{"formula": "gas-phase reaction Ca(dmamp)2 → Ca(dmamp) + dmamp", "case": "dmamp: 1-dimethylamino-2-methyl-2-propoxo", "xc": "ωB97M(2)//PBE0-D3(BJ)", "remark": "not checked against measurements", "BDE_298 [kJ/mol]": 453.1}
{"formula": "the gas-phase reaction Sn(OAc)2 → Sn(OAc) + OAc", "xc": "ωB97M-V//PBE0-D3(BJ)", "remark": "not checked against measurements", "BDE_298 [kJ/mol]": 414.1, "Gibbs free energy of reaction at 298 K and 1 bar [kJ/mol]": 358, "Gibbs free energy of reaction at 500 K and 1 bar [kJ/mol]": 318, "Gibbs free energy of reaction at 700 K and 1 bar [kJ/mol]": 279}
{"formula": "gas-phase reaction GeH3(CF3) → GeH2(CF3) + H", "xc": "CCSD(T)//PBE0-D3(BJ)", "BDE_298 [kJ/mol]": 361.4}
{"formula": "gas-phase reaction Ru(PhEt)(tBu-dad) → Ru(PhEt) + tBu-dad", "case": "PhEt: ethylbenzene, tBu-dad: 1,4-di-tert-butyl-1,4-diazabutadiene", "xc": "r²SCAN-D4//PBE0-D3(BJ)", "remark": "not checked against measurements; the functionals disagree widely; the program warned about an electronic state", "BDE_298 [kJ/mol]": 365.2}
{"formula": "gas-phase reaction Pt(EtCp)Me3 → Pt(EtCp)Me2 + Me", "xc": "ωB97M-V//PBE0-D3(BJ)", "remark": "not checked against measurements", "BDE_298 [kJ/mol]": 216.3, "Gibbs free energy of reaction at 298 K and 1 bar [kJ/mol]": 163, "Gibbs free energy of reaction at 500 K and 1 bar [kJ/mol]": 128, "Gibbs free energy of reaction at 700 K and 1 bar [kJ/mol]": 93}
{"formula": "gas-phase reaction MnCp(CO)2(NCMe) → MnCp(CO)2 + MeCN", "case": "NCMe: acetonitrile", "xc": "r²SCAN-D4//PBE0-D3(BJ)", "remark": "this method missed its lab check; a ground state's spin is unsure", "BDE_298 [kJ/mol]": 137.7}
{"formula": "gas-phase reaction WCl5(OtBu) → WCl5 + OtBu", "xc": "CCSD(T)//PBE0-D3(BJ)", "remark": "not checked against measurements; spin-orbit coupling is treated only roughly", "BDE_298 [kJ/mol]": 297.7}
{"formula": "gas-phase reaction Zr(OH)2 → Zr(OH) + OH", "xc": "ωB97M-V//PBE0-D3(BJ)", "remark": "not checked against measurements; spin-contaminated; a ground state's spin is unsure", "BDE_298 [kJ/mol]": 529.1, "Gibbs free energy of reaction at 298 K and 1 bar [kJ/mol]": 488, "Gibbs free energy of reaction at 500 K and 1 bar [kJ/mol]": 459, "Gibbs free energy of reaction at 700 K and 1 bar [kJ/mol]": 430}
{"formula": "gas-phase reaction TiCp(OiPr)3 → TiCp(OiPr)2 + OiPr", "xc": "r²SCAN-D4//PBE0-D3(BJ)", "remark": "not checked against measurements", "BDE_298 [kJ/mol]": 365.7}
{"formula": "gas-phase reaction ZrF3(OH) → ZrF3 + OH", "xc": "ωB97M(2)//PBE0-D3(BJ)", "remark": "not checked against measurements", "BDE_298 [kJ/mol]": 538.8}
{"formula": "the gas-phase reaction B(NMe2)2(OH) → B(NMe2)2 + OH", "xc": "ωB97M-V//PBE0-D3(BJ)", "remark": "not checked against measurements", "BDE_298 [kJ/mol]": 594.8, "Gibbs free energy of reaction at 298 K and 1 bar [kJ/mol]": 546, "Gibbs free energy of reaction at 500 K and 1 bar [kJ/mol]": 513, "Gibbs free energy of reaction at 700 K and 1 bar [kJ/mol]": 480}
{"formula": "gas-phase reaction Mg(NHtBu)2 → Mg(NHtBu) + NHtBu", "xc": "ωB97M-V//PBE0-D3(BJ)", "remark": "not checked against measurements", "BDE_298 [kJ/mol]": 333.6, "Gibbs free energy of reaction at 298 K and 1 bar [kJ/mol]": 279, "Gibbs free energy of reaction at 500 K and 1 bar [kJ/mol]": 238, "Gibbs free energy of reaction at 700 K and 1 bar [kJ/mol]": 198}
{"formula": "gas-phase reaction AgCl(thf) → AgCl + THF", "case": "thf: tetrahydrofuran", "xc": "ωB97M-V//PBE0-D3(BJ)", "remark": "not checked against measurements", "BDE_298 [kJ/mol]": 89.5, "Gibbs free energy of reaction at 298 K and 1 bar [kJ/mol]": 48, "Gibbs free energy of reaction at 500 K and 1 bar [kJ/mol]": 17, "Gibbs free energy of reaction at 700 K and 1 bar [kJ/mol]": -13}
{"formula": "gas-phase reaction HfCl4(NH2Me) → HfCl4 + MeNH2", "xc": "PBE0-D3(BJ)", "remark": "not checked against measurements", "BDE_298 [kJ/mol]": 105.2, "entropy of reaction at 298 K and 1 bar [J/(mol K)]": 150}
{"formula": "gas-phase reaction Zr(NMe2)4 → Zr(NMe2)3 + NMe2", "xc": "CCSD(T)//PBE0-D3(BJ)", "remark": "not checked against measurements", "BDE_298 [kJ/mol]": 369.7}
{"formula": "the gas-phase reaction Hf(NMe2)4(thf) → Hf(NMe2)4 + THF", "case": "thf: tetrahydrofuran", "xc": "ωB97M-V//PBE0-D3(BJ)", "remark": "not checked against measurements", "BDE_298 [kJ/mol]": 56.7, "Gibbs free energy of reaction at 298 K and 1 bar [kJ/mol]": -1, "Gibbs free energy of reaction at 500 K and 1 bar [kJ/mol]": -41, "Gibbs free energy of reaction at 700 K and 1 bar [kJ/mol]": -79}